Calculated properties

CsLiSO4 (Pnma), Cs vacancy / r²SCAN with HSE06 band edges (remark: further charges may be stable; The perfect crystal gains by a distortion that a defect or a carrier set off in another calculation, so it is probably unstable at 0 K, and these numbers are for the undistorted form) / unpaired electrons (charge 0): 1 / unpaired electrons (charge -1): 0.00
HfZrO4 (P-1), interstitial Zr / r²SCAN with HSE06 band edges (remark: further charges may be stable) / unpaired electrons (charge +4): 0.00 / unpaired electrons (charge +3): 1 / unpaired electrons (charge +2): 0.00 / unpaired electrons (charge +1): 1 / unpaired electrons (charge 0): 0.00
wurtzite InSb, O$_{\mathrm{Sb}}$ / r²SCAN+rVV10 with HSE06 band edges (remark: further charges may be stable) / unpaired electrons (charge 0): 1 / unpaired electrons (charge -1): 0.00
Sr$_{5}$Al$_{2}$Sb$_{6}$ (Pnma, no. 62), Te$_{\mathrm{Sb}}$, on the 8d position, fractional coordinates 0.17, 0.56, 0.17 / r²SCAN+rVV10 with HSE06 band edges (remark: further charges may be stable) / unpaired electrons (charge +1): 0.00 / unpaired electrons (charge 0): 1
ordered ZnSe$_{0.5}$S$_{0.5}$ (R3m, no. 160), Se$_{\mathrm{Zn}}$, Wyck. 3a, frac. coords. 0 0 0 / r²SCAN with HSE06 band edges (remark: further charges may be stable) / unpaired electrons (charge +2): 0.00 / unpaired electrons (charge +1): 1 / unpaired electrons (charge 0): 0.00 / unpaired electrons (charge -2): 0.00
Ba3TiS5 (I4/mcm), interstitial Ba / r²SCAN+rVV10 with HSE06 band edges (remark: further charges may be stable) / unpaired electrons (charge +2): 0.00 / unpaired electrons (charge +1): 1
delafossite AgScO$_{2}$ (R$\bar{3}$m, no. 166), Ag$_{\mathrm{Sc}}$ / r²SCAN with HSE06 band edges / unpaired electrons (charge +2): 0.00 / unpaired electrons (charge +1): 1 / unpaired electrons (charge -1): 1 / unpaired electrons (charge -2): 0.00
SrCu$_{2}$O$_{2}$ (I4$_{1}$/amd, no. 141), V$_{\mathrm{O}}$ / r²SCAN with HSE06 band edges (remark: further charges may be stable) / unpaired electrons (charge +2): 0.00 / unpaired electrons (charge +1): 1 / unpaired electrons (charge 0): 0.00 / unpaired electrons (charge -2): 0.00
rock-salt SrTe (Fm-3m), N on Te's site / r²SCAN+rVV10 with HSE06 band edges (remark: further charges may be stable) / unpaired electrons (charge +2): 1 / unpaired electrons (charge 0): 1 / unpaired electrons (charge -1): 0.00
sulvanite Cu$_{3}$NbS$_{4}$ (P$\bar{4}$3m, no. 215), F$_{\mathrm{S}}$ / r²SCAN with HSE06 band edges / unpaired electrons (charge +1): 0.00 / unpaired electrons (charge 0): 1 / unpaired electrons (charge -1): 0.00
MgCd$_{2}$ZnO$_{4}$ (Imma, no. 74), V$_{\mathrm{O}}$, Wyck. 8i, x/a = 0.23, y/b = 0.25, z/c = 0.49 / r²SCAN with HSE06 band edges (remark: further charges may be stable) / unpaired electrons (charge +2): 0.00 / unpaired electrons (charge +1): 1 / unpaired electrons (charge 0): 0.00
SrTaF$_{7}$ (P2$_{1}$/m, no. 11), Ta$_{\mathrm{Sr}}$ / r²SCAN with HSE06 band edges (remark: further charges may be stable) / unpaired electrons (charge +3): 0.00 / unpaired electrons (charge +2): 1 / unpaired electrons (charge +1): 2
Sr$_{2}$TiO$_{3}$F$_{2}$ (P4/nmm, no. 129), Al$_{\mathrm{Ti}}$ / r²SCAN with HSE06 band edges (remark: further charges may be stable) / unpaired electrons (charge 0): 1 / unpaired electrons (charge -1): 0.00
baddeleyite (ZrO$_{2}$), K$_{\mathrm{i}}$ / r²SCAN with HSE06 band edges (remark: further charges may be stable) / unpaired electrons (charge +1): 0.00 / unpaired electrons (charge 0): 1
perovskite BaSnO$_{3}$, V$_{\mathrm{O}}$ / r²SCAN with HSE06 band edges (remark: further charges may be stable) / unpaired electrons (charge +2): 0.00 / unpaired electrons (charge +1): 1 / unpaired electrons (charge 0): 0.00
Cd2Sn2AsP3 (C2), As vacancy / r²SCAN+rVV10 with HSE06 band edges (remark: further charges may be stable) / unpaired electrons (charge 0): 1 / unpaired electrons (charge -1): 0.00